DFT results

Within r²SCAN+rVV10, the Zn9Be2Mn2As2Te10 (1 0 0) surface (No. 137) is found to have a WF of 4.52 eV.